HSE06 hybrid DFT predicts that substitutional carbon on the oxygen site (next to 2 Sb) in Ba3AlSb2O9 [P-3m1] (1 out of 18) has a substitutional energy of 6.65 eV.
r2SCAN meta-GGA predicts that Hf substituting for Sc in ScIrAu2 [P4/mmm] (1 in 8) has a substitutional energy of 0.47 eV.
rSCAN gives substitutional lead on the tantalum site in TaNb2VN4 [Pmm2] (1 out of 4) (remark: doubtful: it includes the strain energy of another functional's geometry) a substitutional energy of 7.97 eV.
HSE06 hybrid DFT gives substitutional titanium on the zirconium site (site 2 of 2) in CaZr3N4 [P63/mmc] (1 out of 18) a substitutional energy of 0.55 eV.
vdW-DF-cx predicts that Te substituting for Mg in bridgmanite (MgSiO3) [Pnma] (1 in 8) (remark: doubtful: it includes the strain energy of another functional's geometry) has a substitutional energy of 9.94 eV.
HSE06 hybrid DFT gives substitutional antimony on the phosphorus site (site 1 of 8) in In3Al5P8 [R3m] (1 out of 24) (remark: doubtful: it includes the strain energy of another functional's geometry) a substitutional energy of 1.24 eV.
HSE06 hybrid DFT gives substitutional bismuth on the molybdenum site (site 2 of 2) in Zn3Mo2O9 [P21/m] (1 out of 4) (remark: doubtful: it includes the strain energy of another functional's geometry) a substitutional energy of 8.62 eV.
r2SCAN meta-GGA predicts that substitutional cobalt on the nickel site in Heusler ScNi2Al (1 out of 16) has a substitutional energy of 0.52 eV.